Computed values

Q: What does r2SCAN+rVV10 give for PbBe4Hf4Te4 in C2/m?
A: The area-averaged γ of the equilibrium crystal shape (ECS) is 0.51 J/m², the fractional area of the dominant set of symmetry-equivalent faces on the Wulff polyhedron is 67 %, the flatness of the equilibrium crystal shape is 4.5, the elongation of the Wulff shape is 1.05, the sphericity (Wulff construction) is 0.65 and the energy of formation for a particle 5 nanometres in size is -0.387 eV/atom.

Task: estimate the r2SCAN+rVV10 result for NdOsSi in P4/nmm (face: (0 0 1)).
Answer: area-averaged γ of the equilibrium crystal shape (ECS) 1.34 J/m², fractional area of the dominant set of symmetry-equivalent faces on the Wulff polyhedron 48 %, flatness of the equilibrium crystal shape 2.41, elongation of the Wulff shape 1, sphericity (Wulff construction) 0.82 and energy of formation for a particle 5 nanometres in size -0.427 eV/atom

Task: estimate the r2SCAN+rVV10 result for copper aluminum telluride in I-42d.
Answer: area-averaged γ of the equilibrium crystal shape (ECS) 0.55 J/m², fractional area of the dominant set of symmetry-equivalent faces on the Wulff polyhedron 44 %, flatness of the equilibrium crystal shape 1, elongation of the Wulff shape 1.18, sphericity (Wulff construction) 0.93 and energy of formation for a particle 5 nanometres in size -0.276 eV/atom

Task: estimate the r2SCAN+rVV10 result for LaBi6SbS12 in P21/m.
Answer: area-averaged γ of the equilibrium crystal shape (ECS) 0.45 J/m², fractional area of the dominant set of symmetry-equivalent faces on the Wulff polyhedron 32 %, flatness of the equilibrium crystal shape 1.26, elongation of the Wulff shape 1.35, sphericity (Wulff construction) 0.88 and energy of formation for a particle 5 nanometres in size -0.592 eV/atom